With r2SCAN, we obtain for C1 N4 Sc5 (space group I4/m, #87) (wavelength: 633, thickness: 10) a b* (yellowness/blueness) of 4, a chroma C* of 5, a solar-weighted absorptance of a planar surface of 63 %, a daylight transmittance at a film thickness of 10 nm of 54 %, a width of the spectral range with hyperbolic behavior of 0.03 eV and a variation of reflectance R with polarisation at 633 nm of 6 points.